When NbSi2 (P6222) is measured, the work function is 4.18 eV (298 K). We ran RPBE//rev-vdW-DF2 on the (10-12) NbSi2 surface [No. 181] (outer planes as cut: Si/NbSi/Nb/NbSi at depths of 0.0/0.4/0.8/1.3 Å) (remark: not checked against measurements) and found that its WF is 4.0 eV.
We ran rev-vdW-DF2 on interstitial F in the subsurface of Ni/Si-terminated NiSi(111) (axes b < a < c, the most weakly bound atom of an adsorbed layer of 5.2 F atoms/nm² (4 per cell), with the others left on the surface, most stable site up to 2.15 Å deep) (remark: this method missed its lab check on pure metals; metastable, as a structure with another adatom moved lies lower) and found that its E_rel with respect to F_ads is 3.94 eV.